DFT results

Ni substituting for Al at the Σ3 (111)[1-10] symmetric tilt grain boundary in CsCl-type IrAl (one solute atom per 0.62 nm²) was studied in RPBE (remark: not checked against measurements; the solute relaxes over 1 Å off that site), where its minimum segregation energy over all sites, relative to a substitutional site in bulk IrAl (negative if bound) equals 0.45 eV.